First-principles data

PBEsol predicts that the (11-20) surface of KPtS6I (space group P312) (9.2 Å film) has a mean NN distance of 2.360 Å, a film thickness measured between the outermost atomic centers of 8.685 Å and a minimum atomic pair distance r_min of 2.019 Å.
rigid-ion Morse (force field) predicts that the LN-type TiZnO3 (11-20) surface (slab thickness = 10.3 Å) has a specific surface energy of 1.80 J/m².
PBE gives the point defect V_Cd× in ZnCd3S4 (space group P-43m, no. 215) (supercell of 32 atoms) (remark: doubtful: the moment doesn't fit the electron count, so bands are partly filled on this k-mesh) a M_tot per cell of 0.889 μB and a highest spin magnetic moment among all atomic sites of 0.100 μB.
PBE predicts that the NbP (100) surface (space group I4_1md, no. 109) (slab thickness = 10.0 Å) has a vacuum work function of 4.62 eV.
PBE gives SnGe5Si2 (space group R3m, no. 160) an a-axis length of 4.102 Å and a c-axis lattice parameter of 40.18 Å.
PBEsol+U predicts that the VHfO4 (100) surface (space group P2_1, no. 4) (slab thickness = 4.8 Å) (remark: doubtful: it includes the strain energy of another functional's geometry) has a specific surface energy of 1.37 J/m².
r²SCAN gives the (11-20) surface of MgZn4S4Se (space group R3m) (7.7 Å film) a mean NN distance of 2.302 Å, a film thickness measured between the outermost atomic centers of 6.420 Å and a minimum atomic pair distance r_min of 2.249 Å.
optB88-vdW predicts that a neutral O vacancy (4-fold site) in Hf3TiO8 (space group I-42m) (24-atom cell, from the pure elements) has a formation enthalpy of 6.25 eV.
HSE06@PBE gives the LuCsS2 (11-20) surface (space group R-3m, no. 166) (slab thickness = 5.9 Å) an ionization energy of 4.51 eV.
HSE06 predicts that the (111) surface of Sr2FeH6 (space group Fm-3m) (4.3 Å film) (remark: doubtful) has an E_vac − E_CBM of 1.02 eV.
r2SCAN+SOC gives the Sn4Cu (110) surface (space group Ccce, no. 68) (slab thickness = 5.6 Å) (remark: doubtful) a mean density of states in a window of roughly ±0.2 eV centred on EF of 0.373 states/eV per atom.
PBEsol predicts that ZnCdTe2 (space group R3m, no. 160) has a calculated lowest direct bandgap of 0.743 eV.